First-principles data

| Crystal | Case | Functional | Remark | Relative energy vs. the P-6m2 polymorph [meV atom⁻¹] |
|---|---|---|---|---|
| h-BN | started as P63/mmc | DFT (LDA) | doubtful: it includes the strain energy of another functional's geometry | 2.17 |